## K2AgVTe4 [Fddd]
PBE results
formation enthalpy: -0.6 eV/atom